First-principles data

Crystal & Symmetry & Case & Method & Density of states within about 0.2 eV of the Fermi level [states/eV per atom] \\
\hline
IrCu$_{5}$ & R-3m & under 6 GPa & PBE & 0.573 \\